Q: What does transition-state theory on r2SCAN+rVV10 give for the reaction O-[C4H12NSi]* + MoCl5 → O-MoCl4* + [C4H12NSi]Cl at a full inhibitor layer of bis(dimethylamino)dimethylsilane (bound by SiMe2(NMe2)2 + H* → SiC4H12N* + C2H7N; 1.9 per nm²) on disordered RuO2 layer on Ru(0001), with 3.8 OH per nm² (a model of ruthenium's native oxide) (1.57 nm² cell, gas at 10 Pa) (remark: not checked against measurements; a structure isn't fully relaxed; an upper limit; from a constrained structure, not a true saddle; its electronic state is in doubt; one patch of a glass that a learned potential made; the adsorbed precursor is ionized, so this holds only at about one per cell; the true top may be higher; with estimated vibrations)?
A: The log10 of the prefactor of the reaction from the adsorbed state in s⁻¹ at 400 °C is 11.0 and the log10 of the forward rate constant from the adsorbed state (s⁻¹) at 400 °C is -7.1.

Q: What does RPBE//rev-vdW-DF2 give for the dissociation step *NH₂NH → *NH₂ + *NH on the (111) facet of Cu (remark: not checked against measurements)?
A: The reaction energy for separately adsorbed reactants and products is -0.55 eV.

Q: What does ωB97M-V/SMD//B3LYP-D4 give for the aqueous cleavage of the Si-N bond of SiF3-NHSi(OH)3 (a cluster model of silicon nitride) by HF2⁻ (3 further explicit waters, etchant at 1 mol/L, associative path) (remark: this method missed its lab check)?
A: The G(TS4) − G(separated reactants) for Si–N cleavage with H transfer at 25 °C is -39.1 kJ/mol and the relative free energy of the product complex (PC) at 25 °C, with the sum of the isolated reactants set to zero is -91.3 kJ/mol.

Task: estimate the PBE0-D3(BJ)/SMD//B3LYP-D4 result for the aqueous cleavage of the Hf-O bond of Hf(OH)3-OAl(OH)2(H2O) (a cluster model of doped or mixed HfO2) by HF (3 extra explicit H2O, [etchant] = 1 M, incoming ligand coordinates to the metal first) (remark: this method missed its lab check; includes the metal's uptake of water; the metal may hold too few waters; forms with a further bridge, which can be much lower, were left out).
Answer: reactant-complex free energy at 25 °C, referenced to the free reactants -71.4 kJ/mol, first transition-state free energy referenced to the reactants at infinite separation (hafnium–fluorine bond formation, 25 °C) -27.0 kJ/mol, free energy at 25 °C of the intermediate with the bond unbroken and a new non-aqua ligand on the metal centre, relative to the isolated reactants -104.6 kJ/mol, ΔG(isolated reactants → transition state 2) for cleavage of the Hf–O bond at 25 °C -52.0 kJ/mol and relative free energy of the product complex (PC) at 25 °C, with the sum of the isolated reactants set to zero -101.7 kJ/mol

Q: What does PBEsol on r2SCAN geometries give for Ga_Ru at the (110) APB in cubic ruthenium aluminide (Pm3̄m) (1/2[11̄1] shift, after a sideways translation away from the ideal geometry) (remark: not checked against measurements; the reference site may not be converged)?
A: The ΔE_seg (site adjacent to the fault plane, nearest position, negative = segregation favored) is 0.069 eV and the E_seg at the most stable site near the fault, negative for binding is -0.012 eV.

Q: What does optB88-vdW//rev-vdW-DF2 give for Ir(111): cyclo[CH(CH₃)CH₂CH₂CH₂CH₂]* → cyclo[C(CH₃)CH₂CH₂CH₂CH₂]* + H* (remark: the same calculation in rev-vdW-DF2 missed its lab check)?
A: The barrier height from the adsorbed reactant to the transition state is 0.90 eV and the E_TS − E(gas-phase reactant) is 0.03 eV.

Q: What does HSE06-D3(BJ)//r2SCAN+rVV10 give for the reaction Sn(CH3)3* + F* → Sn vacancy + SnF(CH3)3(g) at a top Sn atom (originally bonded to 6 F) on SnF4(001) (1.65 nm² cell) (remark: not checked against measurements; a state may be metastable)?
A: The etch product desorption energy is 2.38 eV.

Task: estimate the r2SCAN+rVV10//rev-vdW-DF2 result for the dissociation step *Ir(C₂H₄)₂ → *Ir(C₂H₄) + *C₂H₄ on the (110) facet of IrAl terminated by both Al and Ir (remark: the same calculation in rev-vdW-DF2 missed its lab check).
Answer: barrier height from the adsorbed reactant to the transition state 0.76 eV

Q: What does r2SCAN ΔSCF on r2SCAN+rVV10 geometries give for a C atom (bonded to 3 H and S) of intact adsorbed MeSH on Ru(0001), with a quarter layer of O in hcp hollows (2×2) (coverage 0.99 per nm²) (remark: not checked against measurements)?
A: The core-level C 1s binding-energy shift (relative to C bonded to 3 H and S in gaseous MeSH, after adding the adsorbate-free surface's work function) is -1.56 eV, the initial-state part of the C 1s shift (relative to C bonded to 3 H and S in gaseous MeSH, after adding the adsorbate-free surface's work function) is 1.04 eV and the final-state (screening) part of the C 1s shift (relative to C bonded to 3 H and S in gaseous MeSH, after adding the adsorbate-free surface's work function) is -2.60 eV.

Task: estimate the rev-vdW-DF2//r2SCAN+rVV10 result for the reaction HCl(g) → HCl(surface, split or whole) on rearranged form of amorphous Al2O3 with OH, after adsorbing 7.2 HCl per nm² (1.11 nm² cell) (remark: not checked against measurements; a rebuilt layer, which a real surface needn't reach; one patch of a glass that a learned potential made).
Answer: mean reaction energy between zero coverage and this coverage -0.78 eV and mean energy of reaction for raising the coverage from 5.4 per nm² to this value -0.33 eV

Task: estimate the LDA result for GaN in the B4 (wurtzite) structure ((0001)-oriented film, -2% biaxial strain) (remark: not checked against measurements).
Answer: k_t^2 0.9 %

Task: estimate the HSE06 on r2SCAN geometries result for an H atom (neighbours Ga at 1.55 Å (which has 3 O); nearest O at 2.58 and 2.61 Å) at an O vacancy holding one H (charge -1; as H on metal; the missing O was bonded to 1 In, 1 Ga and 2 Zn; nearest metals Ga at 2.0 Å, In at 2.1 Å, Zn at 2.3 Å, Zn at 2.4 Å and In at 3.6 Å) in amorphous form of InGaZnO₄ (remark: such values missed their lab check, which had only other elements; a learned potential made the glass; it may ionize in a larger cell; metals trap two of the electrons, and in HSE06 such forms are almost never as stable as charge +1).
Answer: quadrupolar coupling C_Q(²H) 0.076 MHz and electric field gradient asymmetry parameter 0.14

Task: estimate the ωB97X-D3(BJ) result for gaseous VF5⁻ (doublet, anion of: vanadium pentafluoride).
Answer: minimum V–F distance between central atom and ligand 1.753 angstrom, maximum V–F distance (central atom to ligand) 1.838 angstrom, smallest F–V–F valence angle 89 ° and ∠(F–V–F)_max 179 °

Q: What does r2SCAN+rVV10 with PBEsol's Born charges and ε∞ give for anatase TiO2 with 2 Ta for Ti and 2 N for O in 8 formula units (lowest arrangement found, stress-free, space group P2221, the ideal anatase cell's axes a ≤ b, single domain at 0 K and fixed strain) (remark: this method missed its lab check)?
A: The dielectric constant along b between fields of ±1 MV/cm is 58.9, the field-induced polarization along b at 1 MV/cm is 5.13 μC cm⁻² and the ESD at 1 MV/cm along b is 2.56 J/cm³.

Q: What does rev-vdW-DF2//r2SCAN+rVV10 give for the etch step HF(g) → F (on 1 In) + H (on 1 O) (HF splitting its H-F bond, starting over In and O) on fluorinated bixbyite In₂O₃(111) surface with 3.4 bridging F/nm² (cell area 1.78 nm²) (remark: not checked against measurements)?
A: The adsorption energy ΔE_ads of the unreacted species (more negative = more strongly bound) is -0.94 eV and the E_rxn (product minus isolated reactants) is -0.93 eV.

Task: estimate the r2SCAN+rVV10 result for a 2-atom Al cluster on single-layer hexagonal BN (unreacted with the surface) (remark: this method missed its lab check).
Answer: energy of the heaped or upright form less the flat-lying form 0.22 eV

Q: What does ωB97M-V/SMD//B3LYP-D4 with 12 explicit outer waters give for the aqueous equilibrium [Ba(H2O)9]²⁺ + C6H4O2²⁻ ⇌ [Ba(C6H4O2)(H2O)7] + 2 H2O (ligand, in any protonation state: catecholate) (remark: this method missed its lab check; the method's mean absolute error on like measurements is 1.8 log units)?
A: The decadic logarithm of the complexation constant at 25 °C is 5.8 and the Δ_rG° at 25 °C is -33.2 kJ/mol.

Task: estimate the rev-vdW-DF2 result for surface decomposition of CH₃NH₂* to CH₂NH₂* + H* on the Si termination of NbSi₂(101̄2).
Answer: C–H distance in the transition state, breaking bond 1.57 angstrom, transition-state imaginary-mode wavenumber with immobile slab atoms, sign dropped 1081 cm^-1, Q_ads^TS (Bader, net) -0.52 e and ΔE_ZPE‡ for the forward reaction -0.19 eV

Q: What does HSE06 ΔSCF on r2SCAN geometries give for a defect pair of a substitutional Al dopant and a substitutional N dopant (AlC–NC) in cubic carbon (Fd3̄m) (charge 0, atom: N with 3 C at 1.51 Å and 1 Al at 1.76 Å, part of the defect) (remark: such values missed their lab check)?
A: The N 1s core-level shift with respect to N_C in the +1 charge state is -2.41 eV.

Task: estimate the DD-PBE0 + transition-state theory with r2SCAN prefactors result for V_O in amorphous Ga-Zn-O (Ga:Zn = 5:1 at. ratio) (structure 1, 174 atoms per cell) (remark: a learned potential made the glass; not checked against measurements; corrected for the glass's own relaxation; a lower path may be missing).
Answer: log10 D_eff [cm²/s] (T = 100 °C, E_F = CBM, trapping at q = 0) -48.6, log10 D_eff [cm²/s] (T = 200 °C, E_F = CBM, trapping at q = 0) -38.7, log10 D_eff [cm²/s] (T = 300 °C, E_F = CBM, trapping at q = 0) -32.2 and log10 D_eff [cm²/s] (T = 400 °C, E_F = CBM, trapping at q = 0) -27.7

Q: What does PBE0-D3(BJ)//ωB97X-D3(BJ) give for the product complex of the gas-phase ligand exchange Pt(acac)2 + BH3 → PtH(acac) + BH2OC(CH3)(CHC(CH3)(O)) (singlet; acac: acetylacetonate) (remark: not checked against measurements)?
A: The enthalpy relative to the separated reactants at 298 K is -163.4 kJ/mol.

Task: estimate the HSE result for a Fe substitutional on Zr (FeZr) in monoclinic zirconium dioxide (charge 0, spin 2, about C1 symmetry, nucleus: O with 1 Fe at 2.00 Å and 3 Zr at 2.20 to 2.36 Å, 2.0 Å from the atom with the most spin) (remark: the ground state is unsure).
Answer: p-projected spin magnetization within the atom's PAW sphere -0.026 electrons

Task: estimate the rev-vdW-DF2//r2SCAN+rVV10 result for the reaction Cl* + H* → HCl(g) (recombinative desorption) at the two atoms of one dimer (Si-Cl and Si-H) on otherwise bare Si(001)-(2×1) with one Sb atom immediately beneath the site (2.36 nm² supercell) (remark: r2SCAN+rVV10 missed its lab check on barriers; a lower path may exist; no saddle was found).
Answer: E_act 2.63 eV

Task: estimate the r2SCAN+rVV10 result for HNMe2 adsorbed on bare β-Ga2O3(010) (coverage 0.73 per nm², intact) (remark: the surface is metastable, as it has a lower form).
Answer: net charge of the adsorbed species by Bader partitioning 0.17 e and adsorption-induced vacuum level shift -0.86 eV

Task: estimate the r²SCAN result for a Zn atom (bonded to 4 O at 1.95 to 2.03 Å) in a-In–Ga–Zn–O with cation ratio In:Ga:Zn = 1:1:2 (quenched structure 5, no defects) (remark: such values missed their lab check; a learned potential made the glass; the sign means little, as η is near 1).
Answer: ⁶⁷Zn quadrupolar coupling constant C_Q 8.3 MHz and electric field gradient asymmetry parameter 0.90

Task: estimate the r2SCAN+rVV10 result for gallium-doped wurtzite Al₀.₆₇Sc₀.₃₃N (50% of cation sites) (cell and ions relaxed to zero stress, one Ga₂₄Sc₁₆Al₈N₄₈ SQS cell, single ferroelectric domain) (remark: this method missed its lab check).
Answer: piezoelectric charge coefficient (d33) 14.2 pm/V, piezoelectric charge coefficient (d31) -5.5 pm/V, piezoelectric charge coefficient (d15) -3.2 pm/V and substrate-clamped piezoelectric response d33,f along c 8.14 pm/V

Task: estimate the rev-vdW-DF2 result for Ga in place of one Mo atom 2.3 Å below the stepped Mo(321) surface.
Answer: height of Ga relative to the top atomic plane of the clean surface -2.36 angstrom, Ga displacement from the ideal lattice site 0.04 angstrom, nearest Ga–Mo separation 2.70 angstrom, atoms-in-molecules (AIM) charge of gallium -0.06 e and largest atomic displacement in the host lattice 0.19 angstrom

Q: What does r2SCAN+rVV10//rev-vdW-DF2 give for the reaction SiH3* → SiH2* + H* on Co/Si-terminated CoSi2(110) (remark: not checked against measurements)?
A: The reaction energy for separately adsorbed reactants and products is -0.13 eV.

Task: estimate the HSE result for D022 Al3V (I4/mmm) (D022 structure) (remark: not checked against measurements).
Answer: product of bulk resistivity and electron mean free path for current along a, with constant mean free path 199 ×10⁻¹⁶ Ω m², ρ₀λ product along c (constant mean free path approximation) 111 ×10⁻¹⁶ Ω m² and directionally averaged resistivity–mean free path product, constant-λ approximation 158 ×10⁻¹⁶ Ω m²

Task: estimate the LC-ωPBE-D3(BJ)/SMD//B3LYP-D4 with no outer waters and a literature proton hydration energy result for the loss of H⁺ and H₂O from [In(C₆H₅O₂)(H₂O)₅]²⁺ to give [In(C₆H₄O₂)(H₂O)₄]⁺ in aqueous solution (ligand, in any protonation state: catecholate) (remark: the same calculation in ωB97M-V/SMD missed its lab check; the method's mean absolute error on like measurements is 4.1 log units).
Answer: acidity constant pK_a at 25 °C -2.1

Task: estimate the r²SCAN result for H_i in the interfacial region of Si₄O₅N₂ on Si(001) (0.9 Å into the Si from interface 2, bonded to 1 N at charge +1, bonded to 1 Si at charge -1, Fermi level at the VBM of Si, against H2 molecules) (remark: one site in one model; its depth differs with its charge; not checked against measurements).
Answer: formation energy for a defect charge of -1 1.84 eV

Task: estimate the scalar-relativistic ωB97M-V result for an isolated pair of neutral O atoms (lowest electronic state found, relative to the separate atoms) (remark: not checked against measurements; the basis may hold a barely bound electron too tightly).
Answer: interatomic potential at 0.7 Å 36.65 eV